Simulation summary

| Compound | Symmetry | Case | Theory | Mean atomic volume [Å3/atom] |
|---|---|---|---|---|
| Zn₀.₇₆₇Mg₀.₂₃₃SiAs₂ | I-42d, tetragonal | random substitutional alloy | r²SCAN | 21.9 |
| Y₅Si₁.₅Sn₁.₅ | P6₃/mcm, hexagonal | random substitutional alloy | r²SCAN | 26.7 |
| MoSe₀.₅₁₄S₁.₄₈₆ | R3m, rhombohedral | random substitutional alloy | r2SCAN+rVV10 | 18.8 |
| YbRh₂Si₂ | I4/mmm, tetragonal | - | r²SCAN | 16.2 |